Simulation summary

Within r2SCAN, Sc3RhB2 [Cm, no. 8] is found to have a volume of 15 Å³ per atom.